With HISS, we obtain for a complex of one nitrogen vacancy and 2 fluorine atoms near the interface of Si2N2O on Si(001) (Si side of interface 1, d = 0.2 Å) (remark: one site in one model; the defect moves or rebonds away from this site; not checked against measurements) a passivation reaction energy referenced to molecular F2 (EF at Si mid-gap, negative = exothermic) of -9.70 eV and a passivation reaction energy (negative if exothermic) from 2 HF, releasing H2 (Fermi level at mid-gap of Si) of -3.62 eV.
Calculations on a Si dangling bond (backed by two Si and one Ge) with added F near the interface of nitrided SiO2 on Si0.75Ge0.25(110) strained to Si (located in Si0.75Ge0.25, interface 2 at a distance of 1.0 Å) with r²SCAN (remark: one site in one model; the site was built around H, so may be tight; a lower structure may be missing; not checked against measurements) yield an energy change upon passivation, with atoms supplied by or released as F2 molecules and the Fermi energy at the center of the Si0.75Ge0.25 bandgap (negative when exothermic) of -4.88 eV and a reaction energy for defect + HF → passivated defect + 1/2 H2 (negative if exothermic), Fermi level at midgap of Si0.75Ge0.25 of -2.06 eV.